Computed values

According to PET-OMat-S (machine-learned potential), TiRhCuGa in #216 has a lowest optical phonon at the zone centre (negative if imaginary) of 103.6 cm⁻¹.

At the BEEF-vdW level, NiPtAl₂ in #123 shows a lowest optical phonon at the zone centre (negative if imaginary) of 99.59 cm⁻¹.